{"formula": "Aurivillius-phase Bi2O9W2", "sg": "Pbcn", "case": "(310) face", "xc": "r2SCAN", "surface energy [J/m²]": 0.62}
{"formula": "hexagonal AsInPt2", "sg": "P-6m2", "case": "(10-10) face", "xc": "r2SCAN+rVV10", "surface energy [J/m²]": 1.20}